First-principles data

* Zn2Ca2Si3 in Cmcm: linear response in r2SCAN electron-phonon coupling strength 0.43